First-principles data

## H_i in amorphous InGaZnO4 generated with a cooling rate of 3 K/ps, mean over 3 sites with 2 In around the hydroxyl's O
HSE06 results
remark: a learned potential made the glass; not checked against measurements
lowest single-hop barrier (charge +1, the proton moves to another O): 0.85 eV